1. hexagonal AgNaSe (P6₃/mmc, no. 194): hybrid DFT (HSE06) calculated band-gap energy 0.65 eV
2. hexagonal SrCa₂Br₆ (P-62m, no. 189): PBE0 calculated band-gap energy 5.74 eV